isolated system of one neutral chromium atom and one neutral bromine atom, lowest state identified, spin-unrestricted SCF by scalar-relativistic MP2 (remark: less sure, as one determinant describes the pair poorly; unlike r2SCAN's) → net unpaired electron count at an internuclear distance of 1.1 Å 1